First-principles data

| crystal | space group | method | absorption cross section per particle volume (C_abs/V) for a small sphere immersed in water, 400 to 700 nm [μm²/μm³] | absorption cross section per particle volume (C_abs/V) for a small sphere immersed in water, 700 to 1350 nm [μm²/μm³] |
|---|---|---|---|---|
| hexagonal NbPtGa | P-6m2, no. 187 | r²SCAN | 11 | 3.7 |
| rhombohedral ordered Zr0.5Ti0.5N | R-3m, no. 166 | r²SCAN | 53 | 1.5 |